First-principles data

Q: What does MS1 give for Cd<sub>4</sub>HgSeTe<sub>4</sub> [Imm2]?
A: The hole mass (harmonic mean over directions) is 0.150 m_e.

Q: What does MS-B86bl give for Ga<sub>2</sub>TeSe<sub>4</sub> [I4/m]?
A: The hole mass (harmonic mean over directions) is 1.237 m_e.

Q: What does N12 give for Be<sub>4</sub>CdTe<sub>5</sub> [I-4m2]?
A: The hole mass (harmonic mean over directions) is 0.320 m_e.

Task: estimate the GGA-PBEsol result for Ta<sub>2</sub>SnO<sub>6</sub> [C2/m].
Answer: hole mass (harmonic mean over directions) 1.709 m_e, shear modulus (Hill average) 46.44 GPa, Young's modulus (Hill average) 120.3 GPa, Poisson's ratio (Hill average) 0.295 and longitudinal speed of sound in a polycrystal 4.647 km/s

Q: What does MS0 give for orthorhombic yttrium indate?
A: The hole mass (harmonic mean over directions) is 1.113 m_e.

Q: What does WC give for Sr<sub>2</sub>LaTaO<sub>6</sub> [C2/m]?
A: The hole mass (harmonic mean over directions) is 2.961 m_e.

Task: estimate the LDA result for NaLiReI6 [P312] (remark: not the ground state; doubtful: the gap is so narrow that the bands may be inverted).
Answer: hole mass (harmonic mean over directions) 1.257 m_e

Task: estimate the GFN1-xTB (tight binding) result for HfSi<sub>4</sub>Ge<sub>2</sub>C<sub>7</sub> [Cm] (remark: doubtful).
Answer: hole mass (harmonic mean over directions) 3.890 m_e

Task: estimate the r²SCAN+rVV10 result for In7GaSe5S3 [Pm].
Answer: hole mass (harmonic mean over directions) 0.276 m_e

Task: estimate the r²SCAN result for AlIn2GaPAs3 [Cm].
Answer: hole mass (harmonic mean over directions) 0.175 m_e and energy of mixing from In3GaPAs3 and Al3GaPAs3 in the P3m1 structure 5.162 meV/atom

Q: What does GGA-PBEsol give for PbHf<sub>2</sub>ZrO<sub>7</sub> [P2<sub>1</sub>/m]?
A: The hole mass (harmonic mean over directions) is 2.157 m_e and the energy of mixing from PbZr3O7 and PbHf3O7 in the P21/m structure is -1.196 meV/atom.

Task: estimate the LDA result for Rb2TeSeS4 [P1] (remark: doubtful).
Answer: hole mass (harmonic mean over directions) 1.149 m_e

Q: What does TASK give for PbMn<sub>2</sub>Br<sub>6</sub> [C2/m] (remark: doubtful)?
A: The hole mass (harmonic mean over directions) is 4.401 m_e.

Task: estimate the rev-vdW-DF2 result for ZrSHBr [R3m].
Answer: hole mass (harmonic mean over directions) 1.062 m_e

Task: estimate the GGA-PBEsol result for Sr<sub>2</sub>CaAsPO<sub>8</sub> [R3m].
Answer: hole mass (harmonic mean over directions) 2.509 m_e and highest zone-centre vibration of the computed cell 1039 cm⁻¹

Q: What does TASK give for SnZrO<sub>3</sub> [P4mm]?
A: The hole mass (harmonic mean over directions) is 0.562 m_e.